Computed values

## fcc Al Σ5 (001) twist grain boundary containing Ti, 1 solute atom per 0.80 nm²
DFT (PBEsol) results
remark: the same calculation in r2SCAN missed its lab check; may depend on the cell's size
solute segregation energy to the lowest-energy site from a substitutional site in bulk Al (negative if bound): -0.23 eV